Calculated properties

crystal & space group & case & method & remark & result \\
\hline
VMoSi₂C₄ & P3m1, trigonal & under 4 GPa & TASK & - & average DOS within approximately ±0.2 eV of the Fermi level 0.388 states/eV per atom \\
Zr₈CuRuRh₂ & I4/mmm, tetragonal & - & SOGGA11 & - & average DOS within approximately ±0.4 eV of the Fermi level 0.823 states/eV per atom \\
NaCN & Pnma, orthorhombic & - & PBEsol & without LO-TO splitting & highest optical phonon frequency at Γ 2113 cm^-1 \\
Zn₂SiO₄-III & Pnma, orthorhombic & shear strain of +1.5% between the [001] and [010] directions & HSE06 & - & lowest zone-centre optic mode frequency (negative when imaginary) 70.21 cm^-1 \\